When Fe₃RuW₂ (Ama2, no. 40) is calculated with GGA-PBEsol, the enthalpy of formation is 0.01 eV/atom.
We ran r²SCAN on SnIn₂La (P4/mmm, no. 123) (remark: doubtful) and found that its ⟨vF⟩ is 6.104 10⁵ m/s.
When VZrSi₂ (Pmc2₁, no. 26) is calculated with GGA-PBEsol, the N(E) within ~0.2 eV of EF is 0.647 states/eV per atom.
When a two-dimensional (2D) nanosheet of ReMoS₄ (-1.5% biaxial strain in its plane) is calculated with LDA, the workfunction is 4.60 eV.